the aqueous cleavage of the Ge-O bond of Ge(OH)3-OSiH3 (a cluster model of SiGe's oxide) by H2PO4⁻, 3 further explicit waters, etchant at 1 mol/L, associative path
functional: B3LYP-D4/C-PCM
remark: this method missed its lab check
Gibbs energy rise at 25 °C (between the two points that set ωB97M-V's barrier): 28.1 kJ/mol

NH3-assisted water attack on Si(SiH3)3–Br (molecular model of halogen-etched silicon) with Si–Br bond rupture in aqueous solution, 1 M etchant, +3 explicit H2O, direct reaction, no adduct formed
functional: B3LYP-D4/C-PCM
remark: this method missed its lab check; rough, as its top isn't a saddle
Gibbs energy rise at 25 °C (between the two points that set ωB97M-V's barrier): 38.8 kJ/mol

Si-Si bond oxidation by peracetic acid in water (Si cluster model SiH(SiH3)2-SiH3), one-step oxidation, [etchant] = 1 M, 3 extra explicit H2O
functional: B3LYP-D4/C-PCM
remark: this method missed its lab check
Gibbs energy rise at 25 °C (between the two points that set ωB97M-V's barrier): 103.3 kJ/mol

neutral Sn–O bond hydrolysis in Sn(OH)3–OSn(OH)3 (SnO2 cluster model) in water, +3 explicit H2O, pure H2O, hydrolysis
functional: B3LYP-D4/C-PCM
remark: this method missed its lab check; the metal has fewer neighbors than in many solids, so may react far more easily than its film; the metal may hold too few waters; ωB97M-V's barriers on metals are below measured ones; forms with a further bridge, which can be much lower, were left out
Gibbs energy rise at 25 °C (between the two points that set ωB97M-V's barrier): 43.5 kJ/mol

HF2⁻-induced Si–O bond scission in Si(CH3)2(OH)–OSiH3 (low-k OSG cluster model) in aqueous solution, associative attack at 1 molar etchant, with 3 more water molecules included explicitly
functional: B3LYP-D4/C-PCM
remark: this method missed its lab check
Gibbs energy rise at 25 °C (between the two points that set ωB97M-V's barrier): 79.4 kJ/mol

aqueous oxidation of the Si-H bond of Si(OSiH3)3-H (a cluster model of silicon's native oxide) by HOCl, 1 M etchant, +3 explicit H2O, multi-step oxidation
functional: B3LYP-D4/C-PCM
remark: this method missed its lab check
Gibbs energy rise at 25 °C (between the two points that set ωB97M-V's barrier): 97.5 kJ/mol

cleavage of the SiH2-Si backbond by HF2⁻ in water on an edge of the H-capped Si10 cage model of Si(100), associative attack at 1 molar etchant, with 3 more water molecules included explicitly
functional: B3LYP-D4/C-PCM
remark: this method missed its lab check; rough, as its top isn't a saddle; B3LYP-D4 and ωB97M-V disagree, so the saddle may be misplaced
Gibbs energy rise at 25 °C (between the two points that set ωB97M-V's barrier): 122.6 kJ/mol

aqueous cleavage of the Al-F bond of [AlF(H2O)4-F]⁺ by F⁻, 3 additional explicit water molecules, 1 M etchant, pathway in which the metal first binds the incoming group
functional: B3LYP-D4/C-PCM
remark: this method missed its lab check; ωB97M-V's barriers on metals are below measured ones
Gibbs energy rise at 25 °C (between the two points that set ωB97M-V's barrier): 58.2 kJ/mol